{"compound": "InGa4AlP6", "space_group": "R3, no. 146", "system": "ε_biax = -2% in the (0001) plane", "method": "DFT-PBEsol", "E_strain [meV/atom]": 10.16, "average of the two in-plane principal stresses (tension taken as positive) [GPa]": -3.971}
{"compound": "NiAs-type PtBi", "space_group": "P63/mmc", "method": "DFT-PBEsol", "lattice parameter a [Å]": 4.366, "c [Å]": 5.485, "volumetric mass density [g/cm3]": 14.82, "avg. NN distance rNN [Å]": 2.806, "shortest bond length from Bi to its first coordination sphere [Å]": 2.869, "largest Bi–ligand distance in the first coordination shell [Å]": 2.869, "experimental value": "a = 4.315, c = 5.49 Å (NiAs type, powder, 298 K, X-ray diffraction)"}
{"compound": "NaYAsBr", "space_group": "R3m, no. 160", "method": "DFT-PBE", "volume [Å³ per atom]": 28}
{"compound": "In2PAs", "space_group": "P-4m2", "method": "DFT-PBEsol", "volume [Å³ per atom]": 27}